* Sc$_3$AsSe$_2$ (space group C2/m), (010) slab, 17.2 Å film: r2SCAN meta-GGA mean NN distance 2.678 Å, slab thickness between the outermost nuclei 15.83 Å, smallest interatomic separation 2.598 Å
* Au2BrI, S substituting for I in a sheet, 1 in 9: GGA-PBEsol (remark: doubtful) total spin magnetic moment of the cell 0.494 μ_B, maximum atom-resolved spin moment 0.194 μ_B
* In$_2$Zn$_2$O$_5$ (space group R3m), (11$\bar{2}$0) slab, 3.4 Å film: HSEsol+SOC ionization potential 6.72 eV
* Al$_5$Co$_6$Ge (space group Cmmm), (010) slab, 6.0 Å film: PBEsol+DMFT long-time d-shell moment in the paramagnet (maximum over sites) 0.222 μ_B, maximum instantaneous local moment of a d shell 1.373 μ_B, m*/m$_{band}$ 1.484
* RhLaP (space group I4$_1$md): HSEsol+SOC calculated VBM–CBM gap 0.00 eV [experimental value: band gap 0 eV (a metal, no gap)]
* Ag2GeSbS4 (space group Pmn21), (010) surface, 12.0 Å film: HISS electronic density of states near the Fermi level (within about 0.2 eV) 0.113 states/eV per atom
* Nb4Ru (space group R-3m): GGA-PBEsol formation enthalpy -0.18 eV per atom
* Al$_3$Co$_3$Ta$_2$ (space group P$\bar{4}$m2): r2SCAN meta-GGA electronic density of states near the Fermi level (within about 0.4 eV) 0.647 states/eV per atom, spin polarisation near the Fermi level -23.53 %, maximum atom-resolved spin moment 1.577 μ_B
* In$_4$Ir$_4$Ba$_3$ (space group I$\bar{4}$2m): r2SCAN meta-GGA cell parameter a 8.291 Å, c-axis length 8.291 Å
* PtFeTi$_2$Sb$_2$ (space group I$\bar{4}$2d), (110) slab, 6.4 Å film: r2SCAN meta-GGA calculated VBM–CBM gap 0.23 eV
* HfGe, (001) thin film, about 10 Å thick, with Si for the outermost Ge: r2SCAN meta-GGA work function 3.61 eV
* V$_2$Se (space group P4/nmm): PBEsol+DMFT long-time d-shell moment in the paramagnet (maximum over sites) 0.260 μ_B, maximum instantaneous local moment of a d shell 1.903 μ_B, m*/m$_{band}$ 1.303
* Al$_2$Au$_3$ (space group R$\bar{3}$m), (0001) slab, 10.3 Å film: HSE06 hybrid DFT electronic density of states near the Fermi level (within about 0.2 eV) 0.303 states/eV per atom
* AlTi$_4$GeC$_2$ (space group P$\bar{6}$m2), point defect V$_\text{Al}$[0], 32-atom cell: GGA-PBEsol electronic density of states near the Fermi level (within about 0.4 eV) 0.515 states/eV per atom
* ordered Ga$_{0.25}$Al$_{0.75}$N (space group Cc), point defect Ga$_\text{Al}$[0] (site 3 of 3), 32-atom cell, from the pure elements: HSE06 hybrid DFT (remark: doubtful: it includes the strain energy of another functional's geometry) defect formation energy 1.87 eV
* RhK$_4$O$_5$ (space group I4), point defect V$_\text{O}$[0] (site 1 of 2), 30-atom cell: GGA-PBEsol total spin magnetic moment of the cell 8.901 μ_B, maximum atom-resolved spin moment 1.357 μ_B